DFT results

Cs4RbAgO2Te (space group P4/mmm) / GGA-PBEsol / Voigt–Reuss–Hill shear modulus 7.87 GPa / polycrystalline Young's modulus (Hill) 20.85 GPa / second-order elastic constant C11 34.67 GPa / second-order elastic constant C12 8.74 GPa / second-order elastic constant C13 13.06 GPa / second-order elastic constant C33 40.41 GPa